DFT results

Q: What does PBE give for monoclinic InGa2Al3P6 (Pm) (+0.5% (010) biaxial strain) (remark: doubtful)?
A: The average electron effective mass is 0.40 m_e.

Q: What does PBEsol give for monoclinic AlInN2 (Cm)?
A: The average electron effective mass is 0.16 m_e.

Q: What does r2SCAN+D4 give for demicheleite-(Br) (bismuth sulfide bromide) (Pnma) (+2% (010) biaxial strain)?
A: The average electron effective mass is 0.42 m_e.

Task: estimate the PBE result for ZrOSe (P-4m2) (on the lattice of ZrOS) (remark: doubtful: it relaxed to a cell whose proportions differ from the given one's by over 8%).
Answer: average electron effective mass 0.46 m_e

Experiment gives unstrained SnO2 (P42/mnm) an electron mass of 0.3 m_e (density-of-states).
Q: What does LDA give for tetragonal rutile stannic oxide (-3% uniaxial strain parallel to [001])?
A: The average electron effective mass is 0.20 m_e.

Q: What does PBE give for MgPbSSe (R3m) (-2.4% biaxial strain in the (11-20) plane, other dimensions held)?
A: The average electron effective mass is 0.27 m_e.

Q: What does WC give for trigonal InGaAlP3 (P3m1)?
A: The average electron effective mass is 0.11 m_e.

Q: What does PBEsol give for orthorhombic SnSi3C4 (Amm2)?
A: The average electron effective mass is 0.29 m_e.